Computed values

formula  space group  case  method  remark  net spin magnetisation per cell [μB]  largest atomic spin magnetic moment [μB]
Mg3 S2 Se1  Immm  phosphorus dopant on a sulfur site, 1 out of 18  DFT-LDA  -  1  0.465
Pt2 Se6 V1  P$\bar{3}$1m  indium dopant on a platinum site, 16.7% In doping  HSE06+D3(BJ)  -  5.109  1.847
LuAlB2O6  R-3  Cd substituting for Al, 1 in 4  vdW-DF2  -  0.999  0.083
As2 Cs2 Hg1 K2  R$\bar{3}$m  neutral antisite mercury on the arsenic sublattice, periodic cell with 28 atoms  r2SCAN meta-GGA  -  1  0.068
Cd1 Ga2 O4  P$\bar{4}$2m  zinc dopant on a gallium site, 1 out of 8  DFT (PBEsol)  -  1  0.129
NaCl-type CdS  -  gadolinium dopant on a cadmium site, 1 out of 16  HSE06 hybrid DFT  doubtful  7  6.860
Ir7 Ni1  Fm$\bar{3}$m  platinum dopant on a nickel site, 1 out of 4  r2SCAN meta-GGA  doubtful  8.688  1.112
Mg3 Se7 Zn4  R3m  bismuth dopant on a selenium site (site 7 of 7), 1 out of 21  DFT (PBEsol)  -  1  0.304
β-Si3N4  P63/m  Al substituting for Si, 1 in 12  DFT (PBEsol)  doubtful: the moment doesn't fit the electron count, so bands are partly filled on this k-mesh  0.776  0.129
Br1 Cl1 Fr1 I1  R3m  tellurium dopant on an iodine site, 1 out of 8  PBE0  -  1  0.567
Sr3As2  P-3m1  Ge substituting for As, 1 in 12  MS0  -  1  0.227
zinc-blende ZnS  -  rhenium dopant on a zinc site, 25% Re doping  WC  doubtful: the moment doesn't fit the electron count, so bands are partly filled on this k-mesh  0.757  0.384
H4 Mg1 Na2 O10 Se2  P$\bar{1}$  calcium dopant on a sodium site, 1 out of 4  DFT-LDA  -  1  0.372
post-perovskite MnGeO$_{3}$  -  neutral vacancy on the manganese sublattice, periodic cell with 30 atoms  LDA+U  not the ground state  23  4.565
Al1 C3 Ti5 V1  R3m  neutral antisite aluminum on the vanadium sublattice, periodic cell with 40 atoms  r2SCAN meta-GGA  doubtful  1.929  0.918
K2NiF4-type Ca$_{2}$SiO$_{4}$  -  gold dopant on a silicon site, 1 out of 5  DFT (PBEsol)  -  1  0.389